Calculated properties

At the r2SCAN meta-GGA level, a-IGTO (Sn:Ga:In = 71:15:14) (remark: a learned potential made the glass) shows a low-frequency dielectric constant of 14.1.
According to r2SCAN meta-GGA, a-Si₂₉.₆Ca₁₂.₁O₃₂.₇N₂₅.₇ (remark: a learned potential made the glass) has a low-frequency dielectric constant of 8.70.
According to r2SCAN meta-GGA, a-Zn-Ga-O (cation ratio Zn:Ga = 70:30) (remark: a learned potential made the glass) has a low-frequency dielectric constant of 12.3.
According to r2SCAN meta-GGA, amorphous In78Al12Sn10 oxide (remark: a learned potential made the glass) has a low-frequency dielectric constant of 15.2.
At the r2SCAN meta-GGA level, amorphous Si62Al38 oxide (remark: a learned potential made the glass) shows a low-frequency dielectric constant of 4.98.
At the r2SCAN meta-GGA level, a-(Hf₀.₈₉Ti₀.₁₁)O₂ (remark: a learned potential made the glass) shows a low-frequency dielectric constant of 18.8.
According to r2SCAN meta-GGA, amorphous Ge24As10Sb8Te58 (remark: a learned potential made the glass) has a low-frequency dielectric constant of 27.9.
At the r2SCAN meta-GGA level, a-Hf₂₂.₄Si₁₀.₂La₂.₅O₅₇.₂N₇.₈ (remark: a learned potential made the glass) shows a low-frequency dielectric constant of 14.2.
According to r2SCAN meta-GGA, a-In-Zn-W-Sn-O (cation ratio In:Zn:W:Sn = 43:26:20:11) (remark: a learned potential made the glass) has a low-frequency dielectric constant of 14.9.
At the r2SCAN meta-GGA level, amorphous Si51H49 at 1.720 g/cm³ (remark: a learned potential made the glass) shows a low-frequency dielectric constant of 8.22.
According to r2SCAN meta-GGA, a-Si₃₅.₈O₄₉.₄N₁₄.₈ (remark: a learned potential made the glass) has a low-frequency dielectric constant of 4.55.
According to r2SCAN meta-GGA, amorphous Al57Ba22Ti21 oxide (remark: a learned potential made the glass) has a low-frequency dielectric constant of 12.3.
According to r2SCAN meta-GGA, amorphous gallium-arsenic-selenium (17 at.% Ga, 24 at.% As and 59 at.% Se) (remark: a learned potential made the glass) has a low-frequency dielectric constant of 12.0.
According to r2SCAN meta-GGA, a-Hf-Y-O (cation ratio Hf:Y = 64:36) (remark: a learned potential made the glass) has a low-frequency dielectric constant of 20.2.
At the r2SCAN meta-GGA level, amorphous Si70Ba20La10 oxynitride with 16% N (remark: a learned potential made the glass) shows a low-frequency dielectric constant of 9.52.
At the r2SCAN meta-GGA level, a-Al₂₆.₂La₁₉O₂₉.₁N₂₅.₈ (remark: a learned potential made the glass) shows a low-frequency dielectric constant of 18.3.
At the r2SCAN meta-GGA level, amorphous germanium-antimony-sulfur (18 at.% Ge, 26 at.% Sb and 56 at.% S) (remark: a learned potential made the glass) shows a low-frequency dielectric constant of 14.9.
According to r2SCAN meta-GGA, amorphous Al59Ti32La9 oxide (remark: a learned potential made the glass) has a low-frequency dielectric constant of 14.9.
At the r2SCAN meta-GGA level, amorphous Si55Mg19Zr15Al11 oxide (remark: a learned potential made the glass) shows a low-frequency dielectric constant of 7.61.
At the r2SCAN meta-GGA level, a-Si-Mg-B-O (cation ratio Si:Mg:B = 63:24:13) (remark: a learned potential made the glass) shows a low-frequency dielectric constant of 4.73.
According to r2SCAN meta-GGA, a-Y-Hf-Al-Si-O (cation ratio Y:Hf:Al:Si = 31:29:26:14) (remark: a learned potential made the glass) has a low-frequency dielectric constant of 13.8.
According to r2SCAN meta-GGA, amorphous In82W18 oxide (remark: a learned potential made the glass) has a low-frequency dielectric constant of 17.6.
At the r2SCAN meta-GGA level, amorphous Zn41Ga30In29 oxide (remark: a learned potential made the glass) shows a low-frequency dielectric constant of 13.7.
At the r2SCAN meta-GGA level, a-Ta-Hf-Al-O (cation ratio Ta:Hf:Al = 71:24:5) (remark: a learned potential made the glass) shows a low-frequency dielectric constant of 18.7.
At the r2SCAN meta-GGA level, a-Hf-Y-Al-Ti-O (cation ratio Hf:Y:Al:Ti = 48:35:11:6) (remark: a learned potential made the glass) shows a low-frequency dielectric constant of 19.1.
At the r2SCAN meta-GGA level, amorphous Si oxynitride with 67% N (remark: a learned potential made the glass) shows a low-frequency dielectric constant of 6.97.
According to r2SCAN meta-GGA, amorphous germanium-selenium-sulfur (14 at.% Ge, 58 at.% Se and 28 at.% S) (remark: a learned potential made the glass) has a low-frequency dielectric constant of 6.59.
According to r2SCAN meta-GGA, amorphous Si oxynitride with 30% N (remark: a learned potential made the glass) has a low-frequency dielectric constant of 5.02.
At the r2SCAN meta-GGA level, amorphous Si87Ca13 oxynitride with 53% N (remark: a learned potential made the glass) shows a low-frequency dielectric constant of 7.61.
At the r2SCAN meta-GGA level, a-Zr-Ti-Si-Al-O (cation ratio Zr:Ti:Si:Al = 66:14:12:8) (remark: a learned potential made the glass) shows a low-frequency dielectric constant of 19.3.
At the r2SCAN meta-GGA level, amorphous germanium-arsenic-tellurium-selenium (14 at.% Ge, 14 at.% As, 14 at.% Te and 58 at.% Se) (remark: a learned potential made the glass) shows a low-frequency dielectric constant of 10.4.
According to r2SCAN meta-GGA, a-Al-Ti-Si-La-O (cation ratio Al:Ti:Si:La = 44:33:17:6) (remark: a learned potential made the glass) has a low-frequency dielectric constant of 12.9.